TiMoP (Pmn21), -1.2% biaxial strain in the (001) plane by PET-MAD-S 1.6 (machine-learned potential) → energy relative to the unstrained cell 4.671 meV/atom, mean in-plane stress, positive in tension -4.433 GPa
Hf₂Ta₃Nb₂C₇ (I4mm, No. 107), biaxially strained by +1% in the (001) plane by MACE-MPA-0 (machine-learned potential) → energy relative to the unstrained cell 5.408 meV/atom, mean in-plane stress, positive in tension 7.310 GPa
HfZrN₂ (R-3m, No. 166), biaxially strained by -0.75% in the (0001) plane by PET-OMAD-S (machine-learned potential) → energy relative to the unstrained cell 1.525 meV/atom, mean in-plane stress, positive in tension -2.823 GPa
Sn₃Ge₂Si (Cm, No. 8), -3.6% uniaxial deformation along [100] by GFN1-xTB (tight binding) → energy relative to the unstrained cell 8.147 meV/atom, uniaxial stress, positive in tension -2.530 GPa
Ta₃VC₄ (P2₁/m, No. 11), biaxially strained by -2% in the (001) plane by PET-OMAD-S (machine-learned potential) → energy relative to the unstrained cell 13.11 meV/atom, mean in-plane stress, positive in tension -10.32 GPa
NbZrCN (P4/mmm), -1.5% uniaxial strain along [100], other dimensions held by MACE-MPA-0 (machine-learned potential) → energy relative to the unstrained cell 4.367 meV/atom, uniaxial stress, positive in tension -8.079 GPa
BaAg₂ZrTe₄ (Cmm2, No. 35), +1% uniaxial deformation along [100] by PBE → energy relative to the unstrained cell 0.291 meV/atom, uniaxial stress, positive in tension 0.262 GPa
alpha-LiFeO2-type lithium indium oxide, biaxially strained by +3.6% in the (001) plane by PBEsol → energy relative to the unstrained cell 17.04 meV/atom, mean in-plane stress, positive in tension 6.762 GPa
Al3P2As (Imm2), -1.5% uniaxial strain along [001] by PBEsol → energy relative to the unstrained cell 1.163 meV/atom, uniaxial stress, positive in tension -1.131 GPa
LuLaTe₆, freestanding sheet, under an in-plane biaxial strain of +0.75% by PBE → energy relative to the unstrained cell 1.471 meV/atom, mean in-plane stress, positive in tension 1.259 N/m
AgP₂BiSe₆, freestanding sheet, under an in-plane biaxial strain of +1.5% by PET-MAD-S 1.6 (machine-learned potential) → energy relative to the unstrained cell 2.774 meV/atom, mean in-plane stress, positive in tension 0.743 N/m
alpha-PbO2-type tin dioxide, biaxially strained by -2% in the (010) plane by PBEsol → energy relative to the unstrained cell 9.527 meV/atom, mean in-plane stress, positive in tension -6.108 GPa
alpha-cristobalite SiO2 (P41212), +2% uniaxial strain along [001], other dimensions held by PBEsol → energy relative to the unstrained cell 0.466 meV/atom, uniaxial stress, positive in tension 0.862 GPa
wurtzite aluminum nitride, biaxially strained by -1.6% in the (10-10) plane by MEAM (force field) → energy relative to the unstrained cell 4.666 meV/atom, mean in-plane stress, positive in tension -4.262 GPa
Ga₈P₃NAs₄ (R3m, No. 160), biaxially strained by -0.75% in the (0001) plane by GFN1-xTB (tight binding) → energy relative to the unstrained cell 1.056 meV/atom, mean in-plane stress, positive in tension -1.048 GPa
iron palladium (P6₃/mmc, No. 194), +3.6% shear, axes [1-100] and [0001] by PET-OMat-S (machine-learned potential) → energy relative to the unstrained cell 3.695 meV/atom, shear stress 2.337 GPa
SnGe₃O₈ (C2/m, No. 12), -1% uniaxial deformation along [001] by PET-OMat-S+D3(BJ) (machine-learned potential) → energy relative to the unstrained cell 0.553 meV/atom, uniaxial stress, positive in tension -1.506 GPa
zirconium titanate (Pmn2₁, No. 31), +3% uniaxial deformation along [100], cell otherwise fixed by PBE → energy relative to the unstrained cell 10.42 meV/atom, uniaxial stress, positive in tension 5.732 GPa
tantalum tetratelluride (P4/mcc, No. 124), biaxially strained by -3.6% in the (001) plane by PBEsol (remark: doubtful) → energy relative to the unstrained cell 27.84 meV/atom
orthorhombic barium indate, -0.75% uniaxial deformation along [100] by PBEsol → energy relative to the unstrained cell 0.278 meV/atom, uniaxial stress, positive in tension -0.661 GPa
LiC (Immm, No. 71), biaxially strained by +2.4% in the (001) plane by PBE+D3 → energy relative to the unstrained cell 4.908 meV/atom, mean in-plane stress, positive in tension 2.862 GPa
Fe2Co2Pd3Ni (P2/m), +0.8% biaxial strain in the (001) plane by PET-OMat-S (machine-learned potential) → energy relative to the unstrained cell 1.732 meV/atom, mean in-plane stress, positive in tension 2.643 GPa
BAlSb₂ (R3m, No. 160), +1% biaxial (0001) strain at constant perpendicular cell length by r2SCAN → energy relative to the unstrained cell 2.302 meV/atom, mean in-plane stress, positive in tension 1.510 GPa
SnGe₄Se₅ (Cm, No. 8), biaxially strained by -3% in the (001) plane by SCAN → energy relative to the unstrained cell 11.71 meV/atom, mean in-plane stress, positive in tension -2.438 GPa
KLiH₂O₂ (Pm, No. 6), biaxially strained by -3% in the (100) plane by PBE → energy relative to the unstrained cell 3.739 meV/atom, mean in-plane stress, positive in tension -1.323 GPa
CoNi₄Si₁₀ (I4/mmm, No. 139), -3% uniaxial deformation along [100], cell otherwise fixed by SevenNet-l3i5 (machine-learned potential) → energy relative to the unstrained cell 7.869 meV/atom, uniaxial stress, positive in tension -6.558 GPa
Hf₂ZrTiN₄ (P2/m, No. 10), biaxially strained by -0.5% in the (001) plane by PET-OMat-S (machine-learned potential) → energy relative to the unstrained cell 0.729 meV/atom, mean in-plane stress, positive in tension -2.058 GPa
PtPdSi (F-43m, No. 216), biaxially strained by -1.5% in the (001) plane by PBE (remark: doubtful) → energy relative to the unstrained cell 0.143 meV/atom
Fe3PtNi3 (R3m), +2.4% biaxial strain in the (0001) plane, other dimensions held by EAM (force field) → energy relative to the unstrained cell 13.93 meV/atom, mean in-plane stress, positive in tension 7.412 GPa
HfZrSi₂O₈ (I-4m2, No. 119), +3% biaxial (001) strain at constant perpendicular cell length by optB88-vdW → energy relative to the unstrained cell 26.25 meV/atom, mean in-plane stress, positive in tension 11.66 GPa
NiCr₂Se₄ (Fd-3m, No. 227), +0.75% uniaxial deformation along [001] by MACE-MPA-0 (machine-learned potential) → energy relative to the unstrained cell 0.249 meV/atom, uniaxial stress, positive in tension 0.557 GPa
Mg3ZnO4 (R-3m), +1% uniaxial strain along [11-20] by revPBE+D3(BJ) → energy relative to the unstrained cell 0.819 meV/atom, uniaxial stress, positive in tension 2.753 GPa